Calculated properties

a-SiO2 (4.1 OH/nm²), reaction O-H* + Hf(NEtMe)4 → O-Hf(NEtMe)3* + HNEtMe (Hf(NEtMe)4 = tetrakis(ethylmethylamido)hafnium) at a full inhibitor layer of acetic acid (bound by AcOH + OH* → C2H3O2* + H2O; 3.4 per nm²), less one molecule per cell,, 1.45 nm² supercell
functional: optB88-vdW//r2SCAN+rVV10
remark: not checked against measurements; one patch of a glass that a learned potential made; the separated products may be too high; the slab has a lower form
reaction energy (from the separated reactants to the separated products): -1.70 eV

6-atom W cluster on the Ag(111) surface, unreacted with the surface
functional: RPBE
remark: the same calculation in r2SCAN+rVV10 missed its lab check; rests on an intact structure that is metastable against reacting with the surface
energy of the heaped or upright form less the flat-lying form: -1.41 eV

wurtzite AlN with Sr on 12.5% of the cation sites and Ti on 12.5% of the cation sites, stress-free, one quasi-random Al36Sr6Ti6N48 cell
functional: hybrid DFT (HSE06)
remark: the same calculation in r2SCAN+rVV10 missed its lab check
electromechanical coupling kt²: 5.1 %

the gas-phase dissociative electron attachment e⁻ + SiCl2BrI → SiClBrI + Cl⁻
functional: r2SCAN-D4//ωB97X-D3(BJ)
remark: not checked against measurements
thermochemical threshold energy at 0 K: 0.77 eV

layer of adsorbed CH on Si-terminated hexagonal MoSi2(10-11), surface cell area 1.07 nm²
functional: rev-vdW-DF2
remark: not checked against measurements; at best metastable in rev-vdW-DF2; lies above a mixture of thinner and denser layers in rev-vdW-DF2
mean formation energy per adsorbate (11.2 per nm², against CH4(g) and H2(g)): 1.42 eV

a-In–Ga–Zn–O with cation ratio In:Ga:Zn = 1:4:1, nearest metal to an H on metal at interstitial H (charge -1)
functional: r2SCAN ΔSCF
remark: not checked against measurements; a learned potential made the glass; some sites include a lasting rearrangement of the glass; most sites probably have a lower form
scatter (1σ) of the core-level Ga 2p binding-energy shift (over 6 sites where that is Ga): 0.18 eV

a-In–Ga–Zn–O with cation ratio In:Ga:Zn = 4:2:3, O atom (bonded to 2 In and 2 Ga at 1.94 to 2.25 Å), non-defective cell, melt-quench realization 2
functional: r2SCAN with semicore states
remark: such values missed their lab check; a learned potential made the glass
quadrupole coupling C_Q of ¹⁷O: 3.65 MHz

otherwise H-covered Si(001)-2×1, band of the symmetric Si-H stretch of SiH2 bonded to Cl and Sn (one mode per cell) at the reacting site after the step SiH2Cl2(g) → SiH2Cl* + Cl* (at the two atoms of one dimer (bare Si and bare Sn)), 2.4 nm² cell
functional: rev-vdW-DF2
remark: the product may have lower forms
harmonic wavenumber: 2131 cm-1

CHCC(O)CCHCHC* on Ir(111)
functional: RPBE//rev-vdW-DF2
remark: the same calculation in rev-vdW-DF2 missed its lab check
formation energy (against CH4(g), H2O(g) and H2(g)): 10.15 eV

an O vacancy in a stack of amorphous Al2O3 between TaN(001) electrodes with 4.8 more O per nm², 2.0 Å from the electrode's outer plane at interface 1, at a site bonded to 2 Al + 1 Ta, 8.0×10¹³ per cm²
functional: hybrid DFT (HSE06)
remark: one site in one model; includes another atom's leaving its site
number of Bader electrons that the electrode gains from the defect: 0.91

gas-phase ion-pair formation e⁻ + Mo(NtBu)2(NH2) → Mo(NtBu)(NH2)⁻ + NtBu⁺ (rearranged) + e⁻
functional: B2GP-PLYP-D3(BJ)//ωB97X-D3(BJ)
remark: not checked against measurements; spin-contaminated
thermochemical threshold energy at 0 K: 10.43 eV

gaseous Nb(NtBu)(NEt2)3, name: (tert-butylimido)tris(diethylamido)niobium (TBTDEN)
functional: ωB97M-V without VV10//ωB97X-D3(BJ)
dipole moment: 1.03 D

pristine TiN(100), reaction Mo(cht)(CO)3 → Mo(cht)(CO)2* + CO* (Mo(cht)(CO)3 = tricarbonyl(cycloheptatriene)molybdenum) at a full inhibitor layer of butylphosphonic acid (bound by BuPO3H2 → PC4H10O3* + ½ H2; 5.6 per nm²), less one molecule per cell,, 1.78 nm² supercell
functional: r2SCAN+rVV10
remark: not checked against measurements; a surface atom is drawn up, over an unknown barrier; from a constrained structure, not a true saddle
transition-state energy (relative to the separated reactants): 7.68 eV
shift of the transition-state energy by the inhibitor (inhibited less uninhibited surface, each at its best site): 8.74 eV

H interstitial in an amorphous Ga-Zn mixed oxide (Ga:Zn = 5:1 by moles of metal), sample #6, 174 atoms
functional: r2SCAN + transition-state theory
remark: a learned potential made the glass; the activation energy is too high, to judge by measurements
activation energy of the defect's diffusivity (charge +1, 100 to 400 °C): 1.74 eV
log10 of the diffusivity's Arrhenius prefactor in cm²/s (charge +1, 100 to 400 °C): -0.3

free-standing Hf0.5Zr0.5O2 slab (parent phase: tetragonal P42/nmc, orientation: (112), cation layers: 8), Miller indices referred to a 3.6 × 3.6 × 5.2 Å cell, alternating Hf and Zr planes, under -3% biaxial strain, clean surfaces
functional: r2SCAN+rVV10
remark: this method missed its lab check; the film left that phase as it relaxed, and what it became depends on the search
change from the bulk in the spacing between cation layers 1 and 2 (counted from the surface, mean of both faces): -10.4 %
change from the bulk in the spacing between cation layers 2 and 3 (counted from the surface, mean of both faces): 6.5 %
change from the bulk in the spacing between cation layers 3 and 4 (counted from the surface, mean of both faces): 7.4 %
change from the bulk in the spacing between cation layers 4 and 5 (counted from the surface, mean of both faces): 3.3 %

CH3NCH2 surface species on a TaSi2(10-12) slab with silicon termination
functional: RPBE//rev-vdW-DF2
remark: the same calculation in rev-vdW-DF2 missed its lab check on binding energies
harmonic free energy of adsorption at 10 Pa (200 °C): 0.47 eV
harmonic free energy of adsorption at 10 Pa (300 °C): 0.75 eV
harmonic free energy of adsorption at 10 Pa (400 °C): 1.03 eV

am-InGaZnO4, O atom (bonded to 1 In and 3 Zn; 3.44 Å from the defect) at an O vacancy (charge 0; the missing O was bonded to 2 Ga and 1 Zn; nearest metals Ga at 1.3 Å, Zn at 1.9 Å, Ga at 2.5 Å, Ga at 3.1 Å and Zn at 3.4 Å)
functional: LAK on r2SCAN geometries
remark: such values missed their lab check; a learned potential made the glass
quadrupole coupling C_Q of ¹⁷O: -2.67 MHz

a-Al2O3 (7.2 OH/nm²), surface O atom (bonded to H and 2 Al; donating an H bond to O; 2.5 Å below the adsorbate-free surface's top heavy atom) beside intact adsorbed thiophene, at a coverage of 0.90/nm²
functional: r2SCAN ΔSCF on r2SCAN+rVV10 geometries
remark: its lab check passed, but had no case like this; one small patch, and a learned potential made the glass; the surface is metastable, as it has a lower form; a bond of the surface opens
core-level O 1s binding energy (from the vacuum level of the adsorbate-free surface, calibrated to one measured line): 537.67 eV
core-level O 1s binding-energy shift (relative to the substrate's own line): 1.64 eV
initial-state part of the O 1s shift (relative to the substrate's own line): 1.19 eV
final-state (screening) part of the O 1s shift (relative to the substrate's own line): 0.45 eV

Ru(0001), with a quarter layer of O in hcp hollows (2×2), surface Ru atom (bonded to O and 9 Ru, and to C of the adsorbate; 1.1 Å below the adsorbate-free surface's top heavy atom) beside the adsorbed product of the step RuCp2 → C10H9Ru* + H* (RuCp2 dissociates at a C-H bond of a ring), coverage 0.99 per nm²
functional: r2SCAN on r2SCAN+rVV10 geometries
remark: the product may have lower forms
Bader charge of Ru (ground state): 0.31 e
Bader charge of Ru (with the core hole, counting its charge): -0.01 e

Al-doped 180° (100) domain wall (Al on the Hf site) in the polar orthorhombic Pca2_1 phase of HfO2, with the tetragonal pattern reversed and the polar layers in register, charge -1, defect at (0, 0, 0) of the non-polar parent's cell, one defect per 51 Å² of wall, wall moving with oxygen crossing the cation plane
functional: LDA on r2SCAN+rVV10 geometries
remark: not checked against measurements
barrier for the same area of wall without the defect: 0.124 eV

TiSi2 (space group Cmcm), off-center O on Si's site, the 4c Si site whose nearest neighbor is Si at 2.51 Å
functional: RPBE + defect scattering theory
remark: not checked against measurements
residual resistivity in the dilute limit (averaged over directions): 74.5 μΩ cm per at.%

argutite (GeO2), migration of the F interstitial, path: the lowest for long-range travel along one line, charge -1
functional: DFT (r2SCAN)
remark: a rival form or path lies close; not checked against measurements
migration barrier at a hydrostatic volume change of -1.5%: 0.128 eV
migration barrier at a hydrostatic volume change of +1.5%: 0.063 eV
migration barrier at -2% biaxial strain in the (001) plane: 0.144 eV
migration barrier at -1% strain under uniaxial stress along [100] in the most favourable orientation: 0.078 eV
migration barrier at +1% strain under uniaxial stress along [100] in the most favourable orientation: 0.061 eV

gaseous Cu(CNMe), name: (methyl isocyanide)copper
functional: ωB97X-D3(BJ)
Cu-C distance (center to ligand): 1.949 Å

bare Cu(111), Cl atom (bonded to Hf) of intact adsorbed HfCl4, coverage 1.14 per nm²
functional: r2SCAN ΔSCF on r2SCAN+rVV10 geometries
remark: not checked against measurements
core-level Cl 2p3/2 binding-energy shift (relative to Cl bonded to Hf in gaseous HfCl4, after adding the adsorbate-free surface's work function): -2.81 eV
initial-state part of the Cl 2p3/2 shift (relative to Cl bonded to Hf in gaseous HfCl4, after adding the adsorbate-free surface's work function): -0.72 eV
final-state (screening) part of the Cl 2p3/2 shift (relative to Cl bonded to Hf in gaseous HfCl4, after adding the adsorbate-free surface's work function): -2.09 eV